Relaxed structures from a DFT study of the reaction Mo(N(CH3)2)4* → Mo(N(CH3)2)3* + N(CH3)2* on Si-terminated tetragonal MoSi2(112) precovered with 4.8 I per nm²

They can include metastable forms and reference structures, such as a clean host or a free molecule. Learned potentials proposed many of the starting structures, and made any amorphous part.

A slab (I8Mo32Si80), relaxed in rev-vdW-DF2 with the first 64 atoms held:
120
Lattice="12.8556 0 0 -0.0108 12.8556 0 0 0 30" pbc="T T F"
Si 0.033 0.033 6
Si 6.461 0.033 6
Si 3.244 3.247 6
Si 9.672 3.247 6
Si 0.028 6.461 6
Si 6.456 6.461 6
Si 3.239 9.675 6
Si 9.667 9.675 6
Si 4.03 0.817 6.673
Si 10.458 0.817 6.673
Si 0.814 4.031 6.673
Si 7.242 4.031 6.673
Si 4.025 7.245 6.673
Si 10.453 7.245 6.673
Si 0.808 10.459 6.673
Si 7.236 10.459 6.673
Mo 1.63 1.631 7.321
Mo 8.058 1.631 7.321
Mo 4.841 4.845 7.321
Mo 11.269 4.845 7.321
Mo 1.624 8.059 7.321
Mo 8.052 8.059 7.321
Mo 4.836 11.273 7.321
Mo 11.263 11.273 7.321
Si 5.657 2.445 7.968
Si 12.085 2.445 7.968
Si 2.44 5.659 7.968
Si 8.868 5.659 7.968
Si 5.652 8.873 7.968
Si 12.079 8.873 7.968
Si 2.435 12.087 7.968
Si 8.863 12.087 7.968
Si 0.015 0.015 8.641
Si 6.443 0.015 8.641
Si 3.226 3.229 8.641
Si 9.654 3.229 8.641
Si 0.01 6.443 8.641
Si 6.438 6.443 8.641
Si 3.221 9.657 8.641
Si 9.649 9.657 8.641
Mo 4.042 0.829 9.289
Mo 10.47 0.829 9.289
Mo 0.826 4.043 9.289
Mo 7.253 4.043 9.289
Mo 4.037 7.257 9.289
Mo 10.465 7.257 9.289
Mo 0.82 10.471 9.289
Mo 7.248 10.471 9.289
Si 1.642 1.643 9.937
Si 8.069 1.643 9.937
Si 4.853 4.857 9.937
Si 11.281 4.857 9.937
Si 1.636 8.071 9.937
Si 8.064 8.071 9.937
Si 4.847 11.285 9.937
Si 11.275 11.285 9.937
Si 5.639 2.427 10.609
Si 12.066 2.427 10.609
Si 2.422 5.641 10.609
Si 8.85 5.641 10.609
Si 5.633 8.855 10.609
Si 12.061 8.855 10.609
Si 2.417 12.069 10.609
Si 8.845 12.069 10.609
Mo 6.447 0.025 11.236
Mo 3.232 3.231 11.248
Mo 0.018 6.437 11.241
Mo 6.436 6.44 11.242
Mo 9.65 9.66 11.248
Mo 0.035 0.018 11.253
Mo 9.659 3.218 11.263
Mo 3.222 9.676 11.268
Si 0.802 4.019 11.849
Si 10.446 0.811 11.88
Si 3.992 0.872 11.856
Si 7.246 4.03 11.87
Si 4.027 7.222 11.853
Si 10.447 7.234 11.854
Si 0.804 10.464 11.866
Si 7.231 10.492 11.891
Si 8.04 1.595 12.644
Si 4.882 11.167 12.643
Si 1.656 1.629 12.748
Si 1.636 8.045 12.743
Si 8.069 8.057 12.737
Si 11.263 11.258 12.747
Si 4.852 4.843 12.764
Si 11.271 4.844 12.771
Mo 2.408 5.624 13.143
Mo 8.843 5.642 13.121
Mo 5.63 8.81 13.131
Mo 12.052 8.821 13.111
Mo 5.662 2.433 13.158
Mo 12.051 2.404 13.161
Mo 2.368 12.032 13.248
Mo 8.836 12.04 13.169
Si 0.032 0.003 13.808
Si 0.052 6.447 13.834
Si 6.487 6.456 13.834
Si 9.748 9.631 13.849
Si 3.34 3.213 13.89
Si 9.678 3.24 13.851
Si 3.281 9.621 13.857
Si 4.68 0.245 14.053
Si 0.92 3.857 14.299
Si 4.009 7.152 14.449
Si 0.863 10.151 14.448
Si 6.985 0.309 14.492
Si 10.584 0.55 14.503
Si 7.228 4.031 14.479
Si 10.528 7.065 14.461
Si 7.414 10.116 14.461
I 3.023 12.781 16.004
I 7.161 4.546 16.933
I 10.704 6.852 16.945
I 3.831 7.105 16.935
I 7.458 9.657 16.914
I 0.638 10.045 16.927
I 6.978 0.712 16.96
I 10.974 0.673 16.979
